DFT results

According to r²SCAN, ScZnGe2 [I4/mmm] has a V_zz(Sc) of 1.30 ×10²¹ V/m², an asymmetry parameter η of the Sc EFG tensor of 0.00, a Sc NQCC (absolute value) of 6.90 MHz, a position of the highest-frequency peak in the scandium NQR spectrum of 1.48 MHz, a V_zz(Zn) of -0.11 ×10²¹ V/m² and an asymmetry parameter η of the Zn EFG tensor of 0.00.